Calculated properties

formula, space group, case, method, remark, result
monoclinic CaGeTe₂, "Pm, #6", "Al_Ge defect, on 1 of 8 sublattice sites", PBEsol0, "doubtful: the moment doesn't fit the electron count, so bands are partly filled on this k-mesh", computed energy separation between the highest filled and lowest empty states 0.000 eV; net μ_spin per cell 0.750 Bohr magnetons; highest spin moment of any atom 0.210 Bohr magnetons
Ta3Al2C, P4132, "Mo substituting for Ta, 1 in 12", HSE06, -, computed energy separation between the highest filled and lowest empty states 0.000 eV
trigonal WSc₆Sb₂, "P31m, #157", -, rev-vdW-DF2, -, computed energy separation between the highest filled and lowest empty states 0.000 eV
In3P2As, Pm, "neutral In interstitial, 24-atom cell", HSE06, -, computed energy separation between the highest filled and lowest empty states 0.000 eV
Gd3YO6, R-3, "N substituting for O (site 2 of 2), 8.33% N", DD-r2SCANH, -, computed energy separation between the highest filled and lowest empty states 3.379 eV; net μ_spin per cell 43 Bohr magnetons; highest spin moment of any atom 6.966 Bohr magnetons
tetragonal SiO₂, "I4̄2d, #122", "Fe_Si defect, 12.5% Fe doping", HSE06, -, computed energy separation between the highest filled and lowest empty states 2.251 eV; net μ_spin per cell 4 Bohr magnetons; highest spin moment of any atom 3.208 Bohr magnetons
AgZn2AlSe4, I-42m, "Sb substituting for Se, 1 in 16", PBEsol, -, computed energy separation between the highest filled and lowest empty states 0.000 eV
Mg23ScB8N24, I4/mmm, -, LDA, -, computed energy separation between the highest filled and lowest empty states 0.000 eV